First-principles data

With r2SCAN with HSE06's shift, we obtain for amorphous Zn0.31Mg0.3In0.29Ga0.1O1.2 (remark: a learned potential made the glass) a refractive index at a wavelength of 633 nm of 1.982.

Calculations on amorphous Sn0.56Zn0.37In0.07Ox with r2SCAN with HSE06's shift (remark: a learned potential made the glass) yield a refractive index at a wavelength of 633 nm of 2.079.

Calculations on amorphous Zn0.42Ge0.29Ga0.16Hf0.13O1.5 with r2SCAN with HSE06's shift (remark: a learned potential made the glass) yield a refractive index at a wavelength of 633 nm of 1.925.

Calculations on amorphous InZnGaOx (In:Zn:Ga = 77:16:7) with r2SCAN with HSE06's shift (remark: a learned potential made the glass) yield a refractive index at a wavelength of 633 nm of 2.140.